DFT results

When the 2-cation-layer free-standing (001) slab of α-PbO2-structured SnO2 (Pbcn) (indexed on a 4.7 × 5.7 × 5.2 Å cell, bare) is calculated with PBEsol on r2SCAN+rVV10 geometries (remark: not checked against measurements; the film left that phase as it relaxed, and what it became depends on the search), the slab energy in excess of the bulk crystal divided by the total area of both surfaces is 1.393 J m⁻², the energy relative to bulk rutile (P42/mnm) is 1219.3 meV per cation and the absolute difference in E_vac between the top and bottom surfaces is 0.00 eV.
When a free-standing (001) film of 6 cation layers cut from polar orthorhombic (Pca21) HfO2 (polar axis c, with 2 HCl taken up on each face per 26 Å² cell, faces named by its polarization as cut) is calculated with one-shot HSE06 on r2SCAN+rVV10 orbitals and geometries (remark: not checked against measurements; the film left that phase as it relaxed, and what it became depends on the search), the slab energy in excess of the bulk crystal and free HCl at 0 K, divided by the total area of both surfaces is -0.026 J m⁻².
When a (0001) slab in vacuum with 6 cation layers cleaved from bulk wurtzite ZnO (space group P6_3mc) (2×2 cell, with 3 × (OH⁻ added on the positive face and H⁺ added on the negative face) per 36 Å² cell) is calculated with r2SCAN on r2SCAN+rVV10 geometries (remark: not checked against measurements; unsure, as the film's gap is nearly or fully closed in r2SCAN+rVV10; includes the effect of the field from its faces' net charge), the slab energy in excess of the bulk crystal and free H2O at 0 K, divided by the total area of both surfaces is 0.811 J m⁻² and the total energy referenced to the bulk P63mc wurtzite crystal and isolated H2O molecules (T = 0 K) is 152.5 meV per cation.
We ran one-shot HSE06 on r2SCAN+rVV10 orbitals and geometries on a freestanding (101)-oriented Hf0.5Zr0.5O2 thin film 8 cation layers thick, cut from the ferroelectric orthorhombic Pca2_1 phase (polar axis c, Hf and Zr in alternate planes, with 3 × (O added as a peroxide) on each face per 37 Å² cell) (remark: not checked against measurements; includes the effect of the field from its faces' net charge) and found that its slab energy in excess of the bulk crystal and free O2 at 0 K, divided by the total area of both surfaces is 2.374 J m⁻² and its relative energy (references: bulk monoclinic P21/c and free O2, 0 K) is 747.7 meV per cation.